Calculated properties

We ran DFT-r2SCAN on a film, in (10-10) orientation, of Cd2Sm (with a thickness of about 9 Å) and found that its electronic density of states near the Fermi level (within about 0.2 eV) is 1.555 states/eV per atom, its spin polarization near EF is 57.88 % and its maximum site-projected spin moment is 5.598 μB.
We ran r²SCAN+D3(BJ) on a (001)-oriented Rh6VTi5 surface (Immm) (12.1 Å thick film) and found that its electronic density of states near the Fermi level (within about 0.2 eV) is 0.780 states/eV per atom.
We ran rVV10 on a freestanding sheet of SbSe2 (R-3m) (1-layer-thick film) and found that its electronic density of states near the Fermi level (within about 0.2 eV) is 0.714 states/eV per atom.
We ran TM on the (10-10) surface of In2PSb (P-3m1) (3.4 Å film) (remark: doubtful) and found that its electronic density of states near the Fermi level (within about 0.2 eV) is 0.357 states/eV per atom.
When Al2ScLa (P4/mmm) is calculated with DFT-r2SCAN, the electronic density of states near the Fermi level (within about 0.2 eV) is 0.510 states/eV per atom and the average vF is 4.412 10⁵ m/s.
We ran WC on a (100)-oriented Ag2Zr surface (I4/mmm) (8.8 Å thick film) and found that its electronic density of states near the Fermi level (within about 0.2 eV) is 0.760 states/eV per atom.
We ran WC on a (010)-oriented Ga surface (Cmcm) (8.0 Å thick film) and found that its electronic density of states near the Fermi level (within about 0.2 eV) is 0.513 states/eV per atom.
We ran DFT-HSE06 on a (100)-oriented Rh3W surface (Pmmn) (10.8 Å thick film) and found that its electronic density of states near the Fermi level (within about 0.2 eV) is 0.749 states/eV per atom.
When a (11-20)-oriented Zn2Zr3Sc2 surface (R3m) (7.2 Å thick film) is calculated with HSE03, the electronic density of states near the Fermi level (within about 0.2 eV) is 1.053 states/eV per atom.
When a film, in (11-20) orientation, of GaCuMn (with a thickness of about 8 Å) is calculated with DFT-HSE06, the electronic density of states near the Fermi level (within about 0.2 eV) is 0.306 states/eV per atom, the spin polarization near EF is -28.31 % and the maximum site-projected spin moment is 4.195 μB.
When the (110) surface of Ba4Mg5La (P4/mmm) (5.9 Å film) is calculated with SOGGA (remark: doubtful), the electronic density of states near the Fermi level (within about 0.2 eV) is 1.271 states/eV per atom.
When the (100) surface of SrNi2P2 (I4/mmm) (11.7 Å film) is calculated with DFT-r2SCAN, the electronic density of states near the Fermi level (within about 0.2 eV) is 0.629 states/eV per atom.